Simulation summary

Task: estimate the r²SCAN+rVV10 result for the reaction AlMe2(OiPr) → AlC4H10O* + CH3* (AlMe2(OiPr) = isopropoxodimethylaluminium) on a-SiO2 with an OH site density of 4.1 sites/nm² (slab cell with a surface area of 1.45 nm²) (remark: one patch of a glass that a learned potential made; the slab has a lower form).
Answer: Bader charge of the reacting Si atom at the transition state 3.27 e, Bader charge of the reacting O atom at the transition state -1.70 e, Bader charge of the reacting Al atom at the transition state 2.49 e and Bader charge of the reacting C atom at the transition state -0.69 e